Calculated properties

crystal & space group & functional & result \\
\hline
Au$_{2}$In$_{2}$Ga & P2$_{1}$/m, #11 & r²SCAN & ε$_{2}$ at 0.5 eV excluding the intraband (Drude) term 127; ε$_{2}$ at 0.75 eV excluding the intraband (Drude) term 58; ε$_{2}$ at 1 eV excluding the intraband (Drude) term 31; ε$_{2}$ at 1.25 eV excluding the intraband (Drude) term 24; ε$_{2}$ at 1.5 eV excluding the intraband (Drude) term 22; ε$_{2}$ at 2 eV excluding the intraband (Drude) term 19 \\
Sc$_{2}$Ga$_{8}$Al & P4/mmm, #123 & r²SCAN & ε$_{2}$ at 3 eV excluding the intraband (Drude) term 15; ε$_{2}$ at 5 eV excluding the intraband (Drude) term 7.3 \\
Sc$_{2}$HfPd$_{5}$ & Pbam, #55 & r²SCAN & ε$_{2}$ at 0.5 eV excluding the intraband (Drude) term 87; ε$_{2}$ at 0.75 eV excluding the intraband (Drude) term 47; ε$_{2}$ at 1 eV excluding the intraband (Drude) term 34; ε$_{2}$ at 1.25 eV excluding the intraband (Drude) term 20; ε$_{2}$ at 1.5 eV excluding the intraband (Drude) term 17; ε$_{2}$ at 2 eV excluding the intraband (Drude) term 15 \\
BaAg$_{2}$SnGe & P4/nmm, #129 & r²SCAN & ε$_{2}$ at 3 eV excluding the intraband (Drude) term 12; ε$_{2}$ at 5 eV excluding the intraband (Drude) term 6.2 \\